Computed values

DFT-PBEsol gives iron arsenide (FeAs) (space group P6_3/mmc, #194) a density of electronic states g(E) within roughly 0.4 eV on either side of the Fermi level of 0.951 states/eV per atom, a spin polarization around the Fermi energy of -33.47 % and a maximum site-projected spin moment of 0.887 μB. Measurements on FeAs (MnP type) find an ordered moment of 0.5 μB (for Fe, helical magnetic structure).
DFT-PBE gives niobium arsenide (NbAs) (space group I4_1md, #109) a G_Hill of 82.29 GPa, a polycrystalline Young's modulus (Hill) of 211.1 GPa, a single-crystal elastic constant C11 of 267.5 GPa, a single-crystal elastic constant C12 of 140.2 GPa, a single-crystal elastic constant C13 of 111.5 GPa and a single-crystal elastic constant C33 of 213.9 GPa.
DFT-PBEsol predicts that KCoO2 (space group Cmme) (+2% biaxial strain in the (110) plane, other dimensions held) has a maximum site-projected spin moment of 2.547 μB, an energy relative to the unstrained structure of 4.940 meV atom⁻¹ and an average in-plane stress (tensile positive) of 2.962 GPa.
Stillinger-Weber (force field) predicts that ordered Hg0.5Zn0.5S (space group P3m1, #156) (uniaxial strain ∥ [0001]: +1.6%) (remark: without LO-TO splitting) has a highest Γ-point phonon frequency of 443 cm⁻¹.
DFT (r2SCAN) gives Zr2WTiSi4 (space group Pm, #6) (-2.4% axial strain along [100] at fixed cross-section) a density of electronic states g(E) within roughly 0.2 eV on either side of the Fermi level of 0.479 states/eV per atom, an energy relative to the unstrained structure of 10.42 meV atom⁻¹ and a tension-positive uniaxial stress of -8.783 GPa.
RPBE predicts that BAlN2 (space group P-4m2, #115) has an E_f of -0.8 eV/atom.
PBE+D4 gives a sheet of TlGaSSe (remark: doubtful) a conduction band minimum below the vacuum level of 5.3 eV.
DFT-PBEsol predicts that In4Ga2As3Sb3 (space group Amm2, #38) (sheared by +4.5% between the [100] and [010] axes) has an average distance from each atom to its closest neighbor of 2.740 Å, a shortest bond length from Ga to its first coordination sphere of 2.601 Å and a longest center-to-vertex distance in the Ga coordination polyhedron of 2.929 Å.
DFT (r2SCAN) predicts that Ru4GeSi3 (space group R3) (+3.6% biaxial strain in the (11-20) plane) (remark: without LO-TO splitting) has a highest Γ-point phonon frequency of 432 cm⁻¹.
DFT-PBE gives gamma-silver iodide ((001) in-plane biaxial strain of +1.5%) an energy relative to the unstrained structure of 0.856 meV atom⁻¹ and an average in-plane stress (tensile positive) of 0.253 GPa.
MACE-MPA-0 (machine-learned potential) predicts that Hf2Si2SO7 (space group Cm, #8) has a G_Hill of 58.79 GPa, a polycrystalline Young's modulus (Hill) of 150.0 GPa, a ν (Hill average) of 0.276, a vL (polycrystal) of 5.568 km/s, a transverse sound velocity vt of the polycrystalline aggregate of 3.098 km/s and a Debye temperature (elastic) of 441.6 K.
DFT (LDA) gives Sr2TiSnO6 (space group P4/mmm, #123) (ordering with P4/mmm symmetry, 33% of pairs unlike) (remark: doubtful: it includes the strain energy of another functional's geometry) a total energy with respect to the Fm-3m-ordered phase of 9.642 meV atom⁻¹.
PET-MAD-S 1.6+D3(BJ) (machine-learned potential) gives Hf3Si3N8 (space group R3, #146) (+2.25% axial strain along [0001] at fixed cross-section) an energy relative to the unstrained structure of 6.986 meV atom⁻¹ and a tension-positive uniaxial stress of 8.531 GPa.
DFT (r2SCAN) predicts that Al2B3N3P2 (space group Cm, #8) has an E_f of -0.7 eV/atom.
PET-OMAD-S (machine-learned potential) predicts that LiHV2O6 (space group R3, #146) has a V/N of 8 Å3/atom.
PBEsol+D3(BJ) predicts that ordered Cd0.25Hg0.75Br2 (space group P-42m, #111) has an effective mass of electrons of 0.29 m_0.